Computed values

Ca3Pd2In3Ge [P-62m, #189], (10-10) surface plane, 6.6 Å film / HSE12s / calculated Eg 0.00 eV
HfSeTe [C2/m, #12], nanosheet, 3 layers / rVV10 / cleavage energy Ecl 0.42 J m-2
Na2GeS3 [P21/c, #14] / HSE / enthalpy of formation -0.94 eV atom⁻¹
TaWS3Se [Pm, #6], nanosheet, 1 layer / vdW-DF2 / average DOS within approximately ±0.2 eV of the Fermi level 0.431 states/eV per atom
LiIrSn4 [Fmmm, #69], Li-site Au, 1 in 4 / r²SCAN / a-axis length 9.401 Å / lattice parameter b 9.405 Å / unit cell dimension c 11.44 Å / average distance from the dopant site to its 10 nearest neighbors 2.952 Å / relative change in mean atomic volume 1.119 %
Hf4ZrSSe9 [P3m1, #156] / HSE06+D3(BJ) / calculated maximum bandgap in the neighbourhood of the Fermi energy 1.072 eV / calculated energy of the lowest unoccupied state relative to the highest occupied state 1.072 eV
HCdOF, (010) thin film, about 11 Å thick (on the ordered crystal's own axes), with Br for the outermost F / r²SCAN / calculated direct gap Eg,dir 1.714 eV
TeAsI [P21/m, #11], nanosheet, 3 layers / LDA / VBM depth below vacuum 5.43 eV
Ba3Au2Zn2P4 [P-3m1], Cu substituting for Zn, 1 in 8 / r²SCAN / a-axis length 4.306 Å / unit cell dimension c 16.60 Å / average distance from the dopant site to its 4 nearest neighbors 2.539 Å / relative change in mean atomic volume -0.445 %
K3NbO2S2 [Fmm2, #42] / GGA-PBEsol / lowest optical phonon frequency at Γ (imaginary shown as negative) 58.99 1/cm
M'-YTaO4 [P2/c, #13], Ta-site Ru, 1 in 4 / GGA-PBEsol / net μ_spin per cell 3 Bohr magnetons
BaMn2Bi2 [I4/mmm, #139], (100) surface plane, 9.1 Å film / MACE-MPA-0 (machine-learned potential) (remark: not the ground state) / surface energy γ 0.49 J m-2
TiCr2TeS5 [Cm, #8] / PET-OMat-S (machine-learned potential) (remark: doubtful: it includes the strain energy of another functional's geometry) / mixing energy relative to TiCr2Te6 and TiCr2S6 in the C2/m structure -38.05 meV atom⁻¹
SiGe [C2], neutral Si vacancy (site 1 of 3), 30-atom cell / r²SCAN / calculated energy of the lowest unoccupied state relative to the highest occupied state 0.000 eV
2H-SnS2 [P-3m1], neutral H interstitial, 27-atom cell / r2SCAN+D3(BJ) / calculated maximum bandgap in the neighbourhood of the Fermi energy 1.583 eV / calculated energy of the lowest unoccupied state relative to the highest occupied state 0.000 eV; vs observed: undoped SnS2 (CdI2 type, berndtite, P-3m1): band gap = 2.2 eV
V3Cr2 [I4/mmm, #139], Cr-site W, 1 in 10 / GGA-PBEsol / average DOS within approximately ±0.4 eV of the Fermi level 1.158 states/eV per atom